First-principles data

La2Pd5Pt3Al6 (Pm) by mBEEF (remark: doubtful: it includes the strain energy of another functional's geometry) -> E_mix (ref. LaPt4Al3 and LaPd4Al3, both R-3m) 29.10 meV/atom